With DFT-r2SCAN, we obtain for ordered Ba₀.₅Sr₀.₅Ir (Amm2) an elastic stiffness C44 of 24.3 GPa, an elastic stiffness C55 of 13.7 GPa and an elastic stiffness C66 of 15.5 GPa. Calculations on CsLaSnSe₃ (P2₁/m) with r2SCAN+rVV10 shifted to the HSE06 gap yield a n(589 nm) nearly ⊥ bc of 2.43, a RI at 589 nm (8° from the c axis) of 2.51 and a n (E ∥ b, λ = 589 nm) of 3.72.